Co (P6₃/mmc, #194), randomly distributed N interstitials, concentration of 3.1 per 100 lattice sites, magnetic moments initialized parallel, no lattice vibrations, isotropic average / LDA + Kubo-Greenwood on PBEsol geometries (remark: not checked against measurements) / residual resistivity of one spin channel alone (spin parallel to the starting moments): 44 μΩ cm / residual resistivity of one spin channel alone (spin antiparallel to the starting moments): 48 μΩ cm